Computed values

According to hybrid DFT (HSE06), an interface-adjacent As vacancy in the Al2O3/In0.5Ga0.5As(001) heterostructure with a cation-terminated In0.5Ga0.5As surface (4.8 Å into the In0.5Ga0.5As from interface 2, the lower cation-terminated (001) face of In0.5Ga0.5As against Al2O3, at a site bonded to 2 Ga + 2 In) (remark: one site in one model; one charge is only metastable; the defect moves or rebonds away from this site; not converged with the cell's size; this method missed its lab check) has a defect transition level (-1/-3) above EV of In0.5Ga0.5As of 1.11 eV, an E_CBM(In0.5Ga0.5As) − ε(-1/-3) of -0.59 eV, a trap energy ET − EV for the -1/-3 transition, with respect to the a-Al2O3 valence band of 3.01 eV and an EC − Et (-1/-3, a-Al2O3) of 2.42 eV.